Calculated properties

r²SCAN predicts that SnAl2MgN4 (space group I-4, No. 82) has an enthalpy of formation of -1.03 eV per atom.
r²SCAN+rVV10 predicts that In2Bi2Se5 (space group P-3m1, No. 164) has a calculated density of 7.09 g cm⁻³, an energy relative to the most stable decomposition products of 59 meV per atom, an E_coh of 3.14 eV per atom and a Fermi-level density of states of 0.16 per eV per atom.